Simulation summary

| crystal | space group | method | result |
|---|---|---|---|
| TaCoO4 | P2/c, No. 13 | r2SCAN+U | pressure derivative of the band gap 5.9 meV/GPa; theoretical bandgap volume deformation potential α$_{V}$ -1.35 eV; theoretical V(∂E$_{g}$^dir/∂V) -1.72 eV; bulk modulus (K) 230 GPa |
| rhombohedral CaY$_{2}$Zn$_{9}$ | R$\bar{3}$m | r²SCAN | λ$_{dip}$ (reflectance) 500 nm; reflectivity at the bottom of the spectral dip 43 % |
| monoclinic AgSn$_{2}$SbSe$_{4}$ | P2/m | r2SCAN+rVV10 | energy width ΔE of the hyperbolic window 0.00 eV; mean imaginary part of the interband dielectric function from 800 to 2500 nm 40 |
| NiCu3Al4 | P4/mmm | r²SCAN | G 52.9 GPa; Young modulus 142 GPa; Poisson's ratio (μ) 0.34; calculated density 5.90 g/cc; bulk modulus (K) 147 GPa; Ranganathan–Ostoja-Starzewski anisotropy index 5.5 |
| Pr3ReO7 | Cmcm | r²SCAN | mean Bader charge on praseodymium atoms 2.23 e; mean Bader charge on rhenium atoms 2.55 e; mean Bader charge on oxygen atoms -1.32 e |
| LiPbBrCl2 | Cmcm | r2SCAN+rVV10 | mean Bader charge on lithium atoms 0.92 e; mean Bader charge on lead atoms 1.31 e; mean Bader charge on bromine atoms -0.76 e; mean Bader charge on chlorine atoms -0.73 e |
| orthorhombic VMnAs$_{2}$ | Pnnm | r²SCAN | magnetization M 1.38 μB per atom |
| rhombohedral SrHf$_{4}$S$_{8}$ | R$\bar{3}$m | r²SCAN | cell volume per atom 24.8 Å³/atom |